DFT results

Formula	Space group	System	Method	Result
ordered In0.25Ga0.75N	Pm, no. 6	uniaxially strained by -1% along [010]	DFT-PBE	mean electron mass 0.10 electron masses
boron antimonide	-	freestanding sheet, biaxially strained in plane by +1.2%	DFT-r2SCAN	electron affinity 4.2 eV